DFT results

When Pm-3m RuAl(110) on P42/mnm GeO2(100) is calculated with r2SCAN+rVV10, the shortest film–substrate distance is 1.76 Å and the interface dipole is -0.909 eV. We ran DFT (r2SCAN) on SrMg5Si2 in Immm and found that its mean atomic volume is 22.9 Å3/atom. We ran DFT (r2SCAN) on Y4HfN5 in I4 (remark: the crystal is unstable) and found that its energy released on reaction with solid Cu is 0.09 eV per Cu atom. When the GaRu/a-HfO$_{2}$ interface is calculated with DFT (r2SCAN) (remark: a learned potential made the glass; this method failed a lab check: effective work function on HfO₂), the metal gate effective work function is 3.96 eV. We ran r2SCAN+rVV10 on the trigonal CaZn$_{2}$P$_{2}$ (0001)/orthorhombic LaOS (110) interface and found that its work of interfacial separation is 0.708 J/m², its shortest film–substrate distance is 2.33 Å and its interface dipole is 0.988 eV. We ran r2SCAN+rVV10 with HSE06 band edges on P21/c Ba3P14(010) on P42/mnm SnO2(100), fit 2 and found that its valence-band offset (Ba$_{3}$P$_{14}$ minus SnO$_{2}$) is 2.41 eV and its conduction-band offset (Ba$_{3}$P$_{14}$ minus SnO$_{2}$) is 1.99 eV. When the RbLaS2 (10-11)/Si (100) interface, coincidence cell 3 is calculated with r2SCAN+rVV10 with HSE06 band edges, the valence-band offset (RbLaS$_{2}$ minus Si) is -1.74 eV and the conduction-band offset (RbLaS$_{2}$ minus Si) is 0.572 eV. When orthorhombic LaYO$_{3}$ (100) covered by tetragonal InGaAs$_{2}$ (112) [zincblende (110)] is calculated with r2SCAN+rVV10 with HSE06 band edges, the valence-band offset (InGaAs$_{2}$ minus LaYO$_{3}$) is 2.74 eV and the conduction-band offset (InGaAs$_{2}$ minus LaYO$_{3}$) is -3.05 eV. When the kagome CoSn (20$\bar{2}$1)/fcc Pt (111) interface is calculated with r2SCAN+rVV10, the work of interfacial separation is 3.52 J/m², the shortest film–substrate distance is 2.50 Å and the contact potential difference (CPD) is -1.13 eV. We ran DFT (r2SCAN) on Fe2MnSi in Fm-3m and found that its misfit strain for the best symmetry-preserving match to Si(111) is 2.2 %, its MCIA on the silicon (111) substrate for mismatch up to 2% is 167 Å², its lattice mismatch strain with Si(111) for the best simple match that retains symmetry is 2.2 % and its in-plane strain for the best simple epitaxial match to the silicon (111) substrate is 2.2 %. We ran r2SCAN+rVV10 on the cubic Ca$_{3}$BiN (110)/cubic PtP$_{2}$ (110) interface and found that its work of interfacial separation is 1.25 J/m², its shortest film–substrate distance is 2.61 Å and its interface dipole is -3.21 eV. When the cubic YMg (110)/hexagonal Mg (0001) interface is calculated with r2SCAN+rVV10, the work of interfacial separation is 1.63 J/m², the shortest film–substrate distance is 2.91 Å and the contact potential difference (CPD) is -0.0978 eV. We ran r2SCAN+rVV10 with HSE06 band edges on a Mo$_{x}$W$_{1-x}$Te$_{2}$ (x = 0.5)/HfSe$_{2}$ van der Waals heterostructure and found that its conduction-band offset (Mo$_{0.5}$W$_{0.5}$Te$_{2}$ minus HfSe$_{2}$) is 1.03 eV. When a (210) slab of GaAlP$_{2}$ in P$\bar{4}$m2 is calculated with r2SCAN+rVV10, the surface energy γ is 1.37 J/m². We ran r2SCAN+rVV10 on the CrB-type TaB (010)/orthorhombic Ta$_{5}$B$_{6}$ (010) interface and found that its shortest film–substrate distance is 1.84 Å. When the cubic ZnFe$_{2}$O$_{4}$ (100)/cubic Si (100) interface is calculated with r2SCAN+rVV10, the work of interfacial separation is 3.07 J/m², the shortest film–substrate distance is 1.65 Å and the interface dipole is 0.861 eV.